Calculated properties

We ran r²SCAN+rVV10 with spin–orbit coupling on an intralayer S interstitial in free-standing monolayer Janus 2H-MoSSe (remark: the same atoms are lower as another defect; such values missed their lab check) and found that its (-/0) charge transition level above the VBM is 1.90 eV, its (-/0) charge transition level below the CBM is -0.31 eV and its absolute (0/-1) transition level (vacuum level = 0) is -3.91 eV.
When the isolated neutral Cd–W diatomic system (lowest state identified, spin-unrestricted SCF) is calculated with scalar-relativistic r²SCAN, the excess of α over β electrons at an interatomic distance of 1.6 Å is 4, the excess of α over β electrons at an interatomic distance of 1.8 Å is 6, the excess of α over β electrons at an interatomic distance of 2 Å is 6, the excess of α over β electrons at an interatomic distance of 2.2 Å is 6, the excess of α over β electrons at an interatomic distance of 2.4 Å is 6 and the excess of α over β electrons at an interatomic distance of 2.6 Å is 6.
We ran PBE0-D3(BJ)/SMD//B3LYP-D4 with no outer waters on [Co(C$_3$H$_4$N$_2$)(H$_2$O)$_5$]²⁺ + C$_3$H$_4$N$_2$ ⇌ [Co(C$_3$H$_4$N$_2$)$_2$(H$_2$O)$_4$]²⁺ + H$_2$O in water (ligand, in any protonation state: imidazole) (remark: the same calculation in ωB97M-V/SMD missed its lab check; the method's mean absolute error on like measurements is 8.8 log units) and found that its log K for binding at 25 °C is 3.9.
We ran r²SCAN+rVV10 on a freestanding (001)-oriented rutile SnO$_2$ (P42/mnm) film 11 cation layers thick (zero adsorbate coverage) (remark: not checked against measurements; the k-mesh can miss a band edge) and found that its ionisation energy (mean of both faces) is 6.64 eV, its electron affinity χ (two-surface average) is 5.46 eV and its calculated band-gap energy (counting any surface states) is 1.19 eV.
When an O atom (bonded to 2 Ga and 1 Zn at 1.84 to 1.96 Å) in non-crystalline In–Ga–Zn oxide with [In]:[Ga]:[Zn] = 2:1:2 (quenched structure 3, no defects) is calculated with LAK on r²SCAN geometries (remark: such values missed their lab check; a learned potential made the glass), the C_Q (e²qQ/h) of ¹⁷O is 4.15 MHz.
When gaseous BCl3(NHMe2) (name: trichloro(dimethylamine)boron) is calculated with ωB97X-D3(BJ), the center-to-ligand B-Cl separation is 1.827 Å, the interatomic distance d(B-N) is 1.630 Å, the smallest Cl–B–Cl bond angle is 110 °, the θ$_{max}$(Cl–B–Cl) is 113 °, the smallest Cl–B–N bond angle is 106 ° and the max. bond angle Cl-B-N is 108 °.
When a Mg atom occupying a Hf lattice site in baddeleyite-type HfO$_2$ (charge state -2, free-carrier scattering neglected, defect concentration 1 × 10²⁰ cm⁻³) is calculated with r²SCAN + T-matrix and Boltzmann transport (remark: this method missed its lab check on dopants that give free carriers; the defect's scattering is probably a little low; the host's anharmonic force constants fit less well than usual), the mean defect-induced phonon scattering rate at 1.5 THz is 5.3 ns⁻¹, the mean defect-induced phonon scattering rate at 2 THz is 19 ns⁻¹, the mean defect-induced phonon scattering rate at 3 THz is 47 ns⁻¹, the mean defect-induced phonon scattering rate at 4 THz is 65 ns⁻¹, the mean defect-induced phonon scattering rate at 6 THz is 77 ns⁻¹ and the mean defect-induced phonon scattering rate at 8 THz is 92 ns⁻¹.
We ran rev-vdW-DF2 on a 4-layer stack of H-MoTe2 in AbA BcB CbC BaB stacking (sites lettered from the bottom, anions in capitals) (remark: not checked against measurements) and found that its vacuum-aligned VBM (upper-side vacuum) is -5.046 eV and its conduction-band minimum (CBM) measured from the upper-surface vacuum level is -4.226 eV.
We ran ωB97M-V//ωB97X-D3(BJ) on gaseous SnMeCl2 (name: dichloro(methyl)tin) (remark: not checked against measurements) and found that its VIE is 8.77 eV, its adiabatic ionisation potential (AIP) is 7.78 eV, its vertical electron affinity is 2.42 eV, its adiabatic electron affinity is 3.13 eV and its vertical detachment energy of the anion is 3.56 eV.
We ran r²SCAN+rVV10 on one NH3 molecule in amorphous SiBCN containing 8 atomic percent hydrogen (modeled as Si$_{28}$B$_{24}$N$_{54}$C$_8$H$_{10}$) (TS geometry at one supercell's bottleneck, centred 1.35 Å from the nearest atom of the empty host, with a closest N–H contact of 1.63 Å) (remark: the glass is a bond-switching model; for the intact gas, which may also react with the glass; the gas only turns or shifts at the saddle; the barrier is only a lower bound for its path; a lower path may be missing) and found that its total Bader charge of the molecule is 0.04 e, its maximum intramolecular bond distance is 1.017 Å, its maximum atomic displacement of the glass is 0.38 Å and its energy cost of deforming the glass is 0.51 eV.
We ran rev-vdW-DF2 on Y_ad on free-standing ML h-BN (remark: not checked against measurements) and found that its binding energy of the free neutral atom to the sheet (positive if bound) is 0.54 eV.
When an ordered alloy with phosphorus at a site fraction x = 1/4 on the arsenic sublattice of gallium arsenide GaAs (F-43m) (neutral Ga$_4$As$_3$P supercell, space group P-43m, uniaxial tension along [111], all other stress components relaxed) is calculated with RPBE (remark: not checked against measurements; earlier instabilities weren't tested), the ideal tensile strength (first maximum of the true stress) is 10.2 GPa, the ε$_{eng}$ at peak tensile stress is 14.1 % and the change in ideal tensile strength relative to the pure host is 6.2 %.
When a primary knock-on silicon atom in Si (Fd-3m) (struck atom bonded to 4 Si, 13.1 eV transferred, single event, 144 atoms per cell, 0 K, initial momentum along [-0.46 -1 -0.53], 60° off the direction to a bonded atom, Si lying 4.4 Å downrange at a lateral offset of 0.8 Å) is calculated with r²SCAN molecular dynamics, the potential energy increase ΔU with respect to the ideal lattice after 37.62 fs is 8.92 eV and the potential energy increase ΔU with respect to the ideal lattice after 55.17 fs is 9.54 eV.
We ran r²SCAN with semicore states on an O atom (bonded to 4 In at 2.12 to 2.49 Å) in a-InGaZnO$_4$ at a low density of 5.24 g/cm³ (quenched structure 4, no defects) (remark: such values missed their lab check; a learned potential made the glass) and found that its C_Q (e²qQ/h) of ¹⁷O is 3.15 MHz.
When 3-hexyne adsorbed on hydroxylated α-Al2O3(0001), with 15.3 bridging OH per nm² (molecularly adsorbed at 0.73 per nm²) is calculated with r²SCAN+rVV10, the shortest nonbonded C···H distance between adsorbate C and surface H is 2.38 Å.
When a S atom occupying an O lattice site in monoclinic ZrO$_2$ (P2$_1$/c) (4e site, 3 Zr + 1 O neighbors, mean distance 2.21 Å) is calculated with G0W0 from r²SCAN + r²SCAN relaxation energies (remark: the host's gap may be too narrow; the carriers probably lie mostly on the host's atoms; not converged with the cell's size; not checked against measurements), the (0/2+) charge transition level above the VBM is 2.09 eV.